HSE06-D3(BJ)//r2SCAN+rVV10 run on α-cristobalite SiO2(101) with 4.9 single silanols per nm², reaction O-H* + BCl3 + NH3 → O-BCl2* + NH3·HCl (first ligand exchange), 1.63 nm² cell (remark: not checked against measurements) finished: Eco-ads (both molecules, before reaction), negative if bound = -1.43 eV, pre-desorption reaction energy E_rxn (vs. separated reactants) = -2.34 eV